DFT results

[PBEsol ΔSCF on r²SCAN+rVV10 geometries] OH-terminated m-ZrO2(-111) (4.5 bridging OH nm⁻²), C atom (bonded to 2 H and 2 C) of intact adsorbed EtCOOH, adsorbed at a surface density of 0.75 × 10¹⁴ per cm² (remark: not checked against measurements; at best metastable, as a reacted form is lower; a bond of the surface opens): core-level C 1s binding-energy shift (relative to C bonded to 2 H and 2 C in gaseous EtCOOH) = -1.25 eV
[r²SCAN ΔSCF on r²SCAN+rVV10 geometries] Ru(0001), with a full layer of H in fcc hollows, C atom (bonded to H and C, and to 2 Ru of the surface) of intact adsorbed C2H2, coverage 0.99 per nm² (remark: not checked against measurements; at best metastable, as a reacted form is lower; a bond of the surface opens): vacuum-referenced C 1s binding-energy shift ΔE_b (adsorbate-free work function φ added) from C attached to H and C in gaseous C2H2 = -2.76 eV, initial-state part of the C 1s shift (relative to C bonded to H and C in gaseous C2H2, after adding the adsorbate-free surface's work function) = 1.56 eV, final-state (screening) part of the C 1s shift (relative to C bonded to H and C in gaseous C2H2, after adding the adsorbate-free surface's work function) = -4.32 eV
[PBEsol ΔSCF on r²SCAN+rVV10 geometries] amorphous SiO2 with a surface OH density of 4.1 nm⁻², C atom (in a molecule with no bond to the surface; bonded to H, 2 C and Ru; C-C 1.42 Å, C-Ru 2.22 Å; one of 6 alike) of intact adsorbed (benzene)(1,3-cyclohexadiene)ruthenium, adsorbed at a surface density of 0.69 × 10¹⁴ per cm² (remark: not checked against measurements; one small patch, and a learned potential made the glass; the surface is metastable, as it has a lower form): core-level C 1s binding-energy shift (relative to C bonded to H, 2 C and Ru in gaseous Ru(C6H6)(chd), a mean over 6 such atoms) = -0.22 eV
[HSE06 ΔSCF on r²SCAN+rVV10 geometries] bare AlN(10-10) surface, C atom (in C9H24HfN3; bonded to 2 H, N and C; one of 3 alike) of reacted Hf(NEtMe)4 (split into C9H24HfN3 (on Al and N) and C3H8N (on Al)), adsorbed at a surface density of 0.59 × 10¹⁴ per cm² (remark: not checked against measurements; other products may be lower): C 1s binding energy shift relative to C bonded to 2 H, N and C in gas-phase Hf(NEtMe)4 = -0.04 eV